HfSnO4 (hafnium tin oxide) (Cm, #8), neutral vacant Sn site (VSn) (site 2 of 2), periodic cell with 36 atoms | DFT-PBEsol | average outward displacement of the defect's nearest neighbors: 0.091 angstrom | largest host-atom relaxation distance: 0.739 angstrom
β-GaS (P63/mmc, #194), 2D sheet, layer count 1 | PBE+D3(BJ) | calculated minimum vertical band gap: 2.757 eV; vs measured: bulk GaS (P63/mmc): smallest direct gap 2.8 eV (298 K, approximate one-photon absorption edge)